Calculated properties

According to PBEsol, orthorhombic V5B6 (Cmmm, No. 65) has a 300 K nanowire resistivity for a square cross section 8 nm on a side of 20.3 micro-ohm cm.
According to PBEsol, cubic PaCu2In (Fm-3m, No. 225) has a 300 K nanowire resistivity for a square cross section 8 nm on a side of 24.8 micro-ohm cm.
According to PBEsol, monoclinic Hf2Zr2C3 (C2/c, No. 15) has a 300 K nanowire resistivity for a square cross section 8 nm on a side of 40.7 micro-ohm cm.
According to PBEsol, rhombohedral KCa3Pd8 (R3m, No. 160) has a 300 K nanowire resistivity for a square cross section 8 nm on a side of 40.2 micro-ohm cm.
At the PBEsol level, tetragonal ScCoNiSi3 (I4/mmm, No. 139) shows a 300 K nanowire resistivity for a square cross section 8 nm on a side of 43.0 micro-ohm cm.
At the PBEsol level, tetragonal Ti2Ag (I4/mmm, No. 139) shows a 300 K nanowire resistivity for a square cross section 8 nm on a side of 29.5 micro-ohm cm.
According to PBEsol, trigonal Ti6ON2 (P-31m, No. 162) has a 300 K nanowire resistivity for a square cross section 8 nm on a side of 59.7 micro-ohm cm.
According to PBEsol, rhombohedral BaZr4Te8 (R-3m, No. 166) has a 300 K nanowire resistivity for a square cross section 8 nm on a side of 101.4 micro-ohm cm.
At the PBEsol level, monoclinic Sr2PtIn3 (Cm, No. 8) shows a 300 K nanowire resistivity for a square cross section 8 nm on a side of 46.6 micro-ohm cm.
At the PBEsol level, tetragonal Pd8In2As (P4/mmm, No. 123) shows a 300 K nanowire resistivity for a square cross section 8 nm on a side of 32.6 micro-ohm cm.
At the PBEsol level, tetragonal Pd5Cd2In (I4/mmm, No. 139) shows a 300 K nanowire resistivity for a square cross section 8 nm on a side of 19.2 micro-ohm cm.